DFT results

## KMgH9C2O10 (P-1, No. 2), V_H^{0} (site 1 of 5), 46-atom cell
optB88-vdW results
total spin moment per cell: 1 μB
maximum site-projected spin moment: 0.336 μB

## HgC4N2H4Br2 (C2/m, No. 12), V_Br^{0}, 26-atom cell
PBEsol+SOC results
total spin moment per cell: 0.999 μB
maximum site-projected spin moment: 0.330 μB
magnitude of the largest atomic orbital magnetic moment: 0.003 μB